Task: estimate the LDA result for a bilayer of SnSSe (S-Sn-Se from the bottom) on ZrSe2 sliding from AbC AcB to AbC BaC stacking (sites lettered from the bottom, anions in capitals, strained to a common lattice) (remark: not checked against measurements; rough, as the gap is nearly or fully closed; the LDA lacks long-range dispersion).
Answer: interlayer binding energy in AbC AcB stacking 12.72 meV/Å²

Task: estimate the optB86b-vdW result for a bilayer of ZrSSe (Se-Zr-S from the bottom) on ZrSSe (S-Zr-Se from the bottom) sliding from AbC AbC to AbC BcA stacking (sites lettered from the bottom, anions in capitals) (remark: not checked against measurements; sensitive to the choice of valence shells).
Answer: interlayer binding energy, AbC AbC stacking 23.22 meV/Å², sliding barrier starting from the AbC AbC stacking configuration 37.33 meV per unit cell, ΔEb/A for sliding out of AbC AbC stacking 3.135 meV/Å², sliding activation energy out of AbC BcA stacking 2.92 meV per unit cell and peak shear stress τ_max, sliding from the AbC AbC stacking 575 MPa

Task: estimate the optB86b-vdW result for a 5-layer stack of MoS2 in AbA BaB AcA CaC AcA stacking (sites lettered from the bottom, anions in capitals) (remark: not checked against measurements; this method probably binds layers somewhat too strongly).
Answer: layer-layer binding energy per vdW interface 25.31 meV/Å²

Q: What does rev-vdW-DF2 give for the AcBbA BcCaB to AcBbA CaAbC sliding transition in a bilayer of α-In2Se3-type In2S3 with the fourfold sides facing (-4% in-plane biaxial strain, sites labeled bottom to top, uppercase for anions and lowercase for cations) (remark: not checked against measurements; a layer's own planes slip at some shifts, so it may keep its form only by symmetry; this method probably binds layers somewhat too strongly)?
A: The Eb is 16.06 meV/Å².